At the HSE06-D3(BJ)//r2SCAN+rVV10 level, the reaction O-H* + Hf(NMe2)4 → O-Hf(NMe2)3* + HNMe2 (Hf(NMe2)4 = tetrakis(dimethylamido)hafnium) at a full inhibitor layer of trimethoxy(phenyl)silane (bound by SiPh(OMe)3 + H* → SiC8H11O2* + CH4O; 2.1 per nm²), less one molecule per cell, on amorphous SiO2 with 4.1 OH per nm² (1.45 nm² cell) (remark: not checked against measurements; a higher saddle may lie on the way; an unconfirmed saddle; one patch of a glass that a learned potential made; the reference layer relaxed to a lower form; the slab has a lower form) shows a transition-state level, with the zero of energy at the separated reactants of -0.83 eV and a reaction barrier from the adsorbed state of 0.31 eV.
According to r2SCAN+rVV10, the reaction N-H* + TiCl4 → N-TiCl3* + HCl at a full inhibitor layer of acetylacetone (enol) (bound by Hacac + NH2* → C5H7O2* + NH3; 3.4 per nm²), less one molecule per cell, on amorphous Si3N4 with 4.3 NH2 and 4.3 NH per 100 Å² of surface (surface cell area 1.16 nm²) (remark: not checked against measurements; its edge-sharing tetrahedra may be unusually reactive; one patch of a glass that a learned potential made; the slab has a lower form) has a transition-state level, with the zero of energy at the separated reactants of 0.89 eV, a reaction barrier from the adsorbed state of 2.02 eV, a ΔE_r for forming the adsorbed products from the non-interacting reactants of 0.76 eV and a reaction energy between isolated reactants and isolated products of 0.50 eV.
At the r2SCAN+rVV10 level, the reaction [C6H5S]* + MoO2Cl2 → Cl* + [C6H5S]MoO2Cl at a full inhibitor layer of benzenethiol (bound by PhSH + OH* → C6H5S* + H2O; 2.7 per nm²) on OH-terminated amorphous Al2O3 (7.2 OH nm⁻²) (surface cell area 1.11 nm²) (remark: not checked against measurements; from a constrained structure, not a true saddle; one patch of a glass that a learned potential made; the slab has a lower form) shows a transition-state level, with the zero of energy at the separated reactants of -0.96 eV and a reaction barrier from the adsorbed state of 0.25 eV.
At the r2SCAN+rVV10 level, the reaction HfCp(NMe2)3 → Hf(C5H5)(NMe2)2* + NMe2* (HfCp(NMe2)3 = (cyclopentadienyl)tris(dimethylamido)hafnium) at a full inhibitor layer of methanethiol (bound by MeSH → CH3S* + ½ H2; 8.1 per nm²), less one molecule per cell, on W (110), bare (surface cell area 1.48 nm²) (remark: not checked against measurements; from a constrained structure, not a true saddle; the reference layer relaxed to a lower form) shows a transition-state level, with the zero of energy at the separated reactants of 4.39 eV, a reaction barrier from the adsorbed state of 5.12 eV and a change in transition-state energy on inhibition, inhibited minus uninhibited, most favourable site on each surface of 7.36 eV.
At the rev-vdW-DF2//r2SCAN+rVV10 level, the reaction [C4H7O]* + Hf(OtBu)4 → OtBu* + [C4H7O]Hf(OtBu)3* (Hf(OtBu)4 = tetrakis(tert-butoxo)hafnium) at a full inhibitor layer of butanal (bound by butanal → C4H7O* + ½ H2; 3.8 per nm²), less one molecule per cell, on Ru (0001), bare (surface cell area 1.57 nm²) (remark: not checked against measurements) shows a transition-state level, with the zero of energy at the separated reactants of 1.60 eV, a reaction barrier from the adsorbed state of 2.60 eV and a ΔE_r for forming the adsorbed products from the non-interacting reactants of -0.25 eV.